First-principles data

r²SCAN gives monoclinic EuSbO₄ in P2₁/c (T/K = 600) a lattice thermal conductivity (κl) along [100] of 2.0 W m-1 K-1, a lattice thermal conductivity along [010] of 3.2 W m-1 K-1 and a c-axis lattice thermal conductivity of 3.4 W m-1 K-1.
r²SCAN+rVV10 gives hexagonal Ba₂Ag₂SbP in P-6m2 (T/K = 300) (remark: These force constants put the top of the spectrum at 240 cm⁻¹, where frozen waves give 228, so the fit is doubtful) a lattice thermal conductivity (κl) along [100] of 2.0 W m-1 K-1, a lattice thermal conductivity along [010] of 2.0 W m-1 K-1 and a c-axis lattice thermal conductivity of 1.7 W m-1 K-1.
r²SCAN+rVV10 predicts that AsO2 in P-1 (at 600 K) has a phonon thermal conductivity of 2.9 W m-1 K-1, a κL (isotopically pure) of 2.9 W m-1 K-1, a lattice thermal conductivity κL for 100 nm grains of 2.4 W m-1 K-1, a lattice component of thermal diffusivity of 1.0 mm²/s, a ρc_v of 2.84 MJ/(m³ K) and an anharmonic linewidth/frequency (heat-capacity-weighted, %) of 3.7.
r²SCAN predicts that monoclinic Sr₇Os₄O₁₉ in C2/m (T/K = 300) has a lattice thermal conductivity (κl) along [100] of 1.4 W m-1 K-1, a lattice thermal conductivity along [010] of 2.2 W m-1 K-1 and a c-axis lattice thermal conductivity of 1.8 W m-1 K-1.
r²SCAN+rVV10 predicts that monoclinic BaSr₅S₆ in C2/m (T/K = 300) has a phonon thermal conductivity of 6.7 W m-1 K-1, a κL (isotopically pure) of 6.7 W m-1 K-1, a lattice thermal conductivity κL for 100 nm grains of 3.6 W m-1 K-1, a lattice component of thermal diffusivity of 4.8 mm²/s, a ρc_v of 1.40 MJ/(m³ K) and an anharmonic linewidth/frequency (heat-capacity-weighted, %) of 1.2.
r²SCAN predicts that orthorhombic Ga₂GeO₄ in Ama2 (T/K = 300) has a lattice thermal conductivity (κl) along [100] of 3.5 W m-1 K-1, a lattice thermal conductivity along [010] of 3.8 W m-1 K-1 and a c-axis lattice thermal conductivity of 6.4 W m-1 K-1.
r²SCAN gives Ti2GeSi3 in C2221 (at 600 K) (remark: metallic, and in good metals electrons carry most of the heat; by r2SCAN, their part is 58 W/(m K) at 300 K; the lattice part leaves out scattering by electrons, so may be too high) a lattice thermal conductivity (κl) along [100] of 4.7 W m-1 K-1, a lattice thermal conductivity along [010] of 5.2 W m-1 K-1 and a c-axis lattice thermal conductivity of 6.4 W m-1 K-1.
r²SCAN gives CaIn2P2 in P63/mmc (at 300 K) a lattice thermal conductivity (κl) along [100] of 6.3 W m-1 K-1, a lattice thermal conductivity along [010] of 6.3 W m-1 K-1 and a c-axis lattice thermal conductivity of 5.4 W m-1 K-1.